When GdY₃S₆ [P2₁/m, no. 11] is calculated with HSE06 hybrid DFT, the calculated VBM–CBM gap is 1.85 eV. When La₂Pt₃ZnGe₄ [P4̄m2, no. 115] is calculated with r2SCAN meta-GGA, the calculated VBM–CBM gap is 0.00 eV. When RaSbO₂Cl [Cmcm, no. 63] is calculated with HSE06 hybrid DFT, the calculated VBM–CBM gap is 3.77 eV. When (PCl₄)(Cl₃) [P4̄2₁m, no. 113] is calculated with HSE06 hybrid DFT, the calculated VBM–CBM gap is 3.87 eV.